Computed values

Within r2SCAN, Cu3Au3Al2 (Pmmm) is found to have an elastic constant C11 of 211 GPa, an elastic constant C12 of 96.0 GPa, an elastic constant C13 of 151 GPa, an elastic constant C22 of 208 GPa, an elastic constant C23 of 148 GPa and an elastic constant C33 of 159 GPa. La6Bi2As3Te (C2/m) was studied in r2SCAN+rVV10, where its elastic constant C44 equals 64.3 GPa, its elastic constant C55 equals 31.2 GPa, its elastic constant C66 equals 27.2 GPa, its elastic constant C15 equals 17.0 GPa, its elastic constant C25 equals -9.7 GPa and its elastic constant C35 equals -8.2 GPa. Within r2SCAN, trigonal CaLaMg2Sn2 (P-3m1, no. 164) is found to have an elastic constant C11 of 108 GPa, an elastic constant C12 of 28.8 GPa, an elastic constant C13 of 29.5 GPa, an elastic constant C33 of 65.0 GPa, an elastic constant C44 of 45.6 GPa and an elastic constant C14 of -7.6 GPa. Within r2SCAN+rVV10, monoclinic SrAgMnTe3 (P21/m, no. 11) is found to have an elastic constant C44 of 13.7 GPa, an elastic constant C55 of 8.3 GPa, an elastic constant C66 of 15.6 GPa, an elastic constant C15 of -4.7 GPa, an elastic constant C25 of -2.9 GPa and an elastic constant C35 of 3.2 GPa. Within r2SCAN, tetragonal Ti4MoSe4 (I4/m, no. 87) is found to have an elastic constant C16 of 3.4 GPa. Within r2SCAN, tetragonal FeCoRh4Ga2 (P4/mmm, no. 123) is found to have an elastic constant C11 of 369 GPa, an elastic constant C12 of 124 GPa, an elastic constant C13 of 164 GPa, an elastic constant C33 of 326 GPa, an elastic constant C44 of 121 GPa and an elastic constant C66 of 80.5 GPa. Within r2SCAN+U, monoclinic RbNa2Fe3(P2O7)2Cl (C2/c, no. 15) is found to have an elastic constant C11 of 112 GPa, an elastic constant C12 of 32.0 GPa, an elastic constant C13 of 54.0 GPa, an elastic constant C22 of 117 GPa, an elastic constant C23 of 40.3 GPa and an elastic constant C33 of 114 GPa. Within r2SCAN, monoclinic Ca3Au4In2 (C2/m, no. 12) is found to have an elastic constant C11 of 69.0 GPa, an elastic constant C12 of 71.4 GPa, an elastic constant C13 of 43.0 GPa, an elastic constant C22 of 104 GPa, an elastic constant C23 of 55.8 GPa and an elastic constant C33 of 79.2 GPa. Within r2SCAN+U, monoclinic VO2 (C2/m, no. 12) is found to have an elastic constant C11 of 185 GPa, an elastic constant C12 of 82.9 GPa, an elastic constant C13 of 147 GPa, an elastic constant C22 of 347 GPa, an elastic constant C23 of 121 GPa and an elastic constant C33 of 333 GPa. triclinic C26H22N2O10S2 (P-1, no. 2) was studied in r2SCAN+rVV10, where its elastic constant C45 equals 0.6 GPa, its elastic constant C46 equals -1.6 GPa and its elastic constant C56 equals 0.6 GPa. cubic Ti3PS3 (I4132, no. 214) was studied in r2SCAN, where its elastic constant C11 equals 208 GPa, its elastic constant C12 equals 28.8 GPa and its elastic constant C44 equals 50.3 GPa. Within r2SCAN+U, monoclinic Ba3Fe2O8 (C2/m, no. 12) is found to have an elastic constant C44 of 34.5 GPa, an elastic constant C55 of 38.1 GPa, an elastic constant C66 of 21.0 GPa, an elastic constant C15 of 13.2 GPa, an elastic constant C25 of -1.3 GPa and an elastic constant C35 of 2.4 GPa. Within r2SCAN+rVV10, triclinic C12H10BiBr3N2 (P-1, no. 2) is found to have an elastic constant C45 of -1.2 GPa, an elastic constant C46 of 1.3 GPa and an elastic constant C56 of -0.1 GPa. rhombohedral Y3MoO6 (R-3, no. 148) was studied in r2SCAN+U, where its elastic constant C11 equals 258 GPa, its elastic constant C12 equals 105 GPa, its elastic constant C13 equals 129 GPa, its elastic constant C33 equals 198 GPa, its elastic constant C44 equals 59.8 GPa and its elastic constant C14 equals -0.4 GPa. La2Mg3Pd2Al (Cm) was studied in r2SCAN, where its elastic constant C44 equals 50.6 GPa, its elastic constant C55 equals 32.5 GPa, its elastic constant C66 equals 25.1 GPa, its elastic constant C15 equals -2.0 GPa, its elastic constant C25 equals 3.1 GPa and its elastic constant C35 equals -1.4 GPa. Ge2V2O7 (C2/c) was studied in r2SCAN+U, where its elastic constant C46 equals 11.6 GPa. Within r2SCAN, triclinic Ca13Ir2 (P-1, no. 2) is found to have an elastic constant C11 of 33.5 GPa, an elastic constant C12 of 9.9 GPa, an elastic constant C13 of 10.5 GPa, an elastic constant C22 of 34.2 GPa, an elastic constant C23 of 12.3 GPa and an elastic constant C33 of 35.0 GPa. tetragonal FeCuSb (P4/nmm, no. 129) was studied in r2SCAN, where its elastic constant C11 equals 152 GPa, its elastic constant C12 equals 99.2 GPa, its elastic constant C13 equals 66.5 GPa, its elastic constant C33 equals 187 GPa, its elastic constant C44 equals 47.4 GPa and its elastic constant C66 equals 59.3 GPa. Within r2SCAN, orthorhombic Ta6Cr5Mn (Immm, no. 71) is found to have an elastic constant C11 of 322 GPa, an elastic constant C12 of 130 GPa, an elastic constant C13 of 186 GPa, an elastic constant C22 of 376 GPa, an elastic constant C23 of 132 GPa and an elastic constant C33 of 318 GPa. monoclinic Ge(SO4)2 (C2/m, no. 12) was studied in r2SCAN+rVV10, where its elastic constant C44 equals 10.7 GPa, its elastic constant C55 equals 20.7 GPa, its elastic constant C66 equals 9.6 GPa, its elastic constant C15 equals -4.6 GPa, its elastic constant C25 equals -1.8 GPa and its elastic constant C35 equals -20.0 GPa. ZrCoPt2 (P4/mmm) was studied in r2SCAN, where its elastic constant C11 equals 304 GPa, its elastic constant C12 equals 151 GPa, its elastic constant C13 equals 151 GPa, its elastic constant C33 equals 361 GPa, its elastic constant C44 equals 114 GPa and its elastic constant C66 equals 154 GPa. Within r2SCAN, Mg5Ga5Al2 (C2/m) is found to have an elastic constant C44 of 24.3 GPa, an elastic constant C55 of 24.8 GPa, an elastic constant C66 of 21.9 GPa, an elastic constant C15 of 2.0 GPa, an elastic constant C25 of 4.5 GPa and an elastic constant C35 of 7.7 GPa. Within r2SCAN, Sc5RhIn4 (P4/mmm) is found to have an elastic constant C11 of 119 GPa, an elastic constant C12 of 56.4 GPa, an elastic constant C13 of 64.4 GPa, an elastic constant C33 of 113 GPa, an elastic constant C44 of 58.7 GPa and an elastic constant C66 of 47.3 GPa. monoclinic Au2P3 (C2/m, no. 12) was studied in r2SCAN, where its elastic constant C11 equals 217 GPa, its elastic constant C12 equals 54.7 GPa, its elastic constant C13 equals 65.0 GPa, its elastic constant C22 equals 173 GPa, its elastic constant C23 equals 81.9 GPa and its elastic constant C33 equals 108 GPa.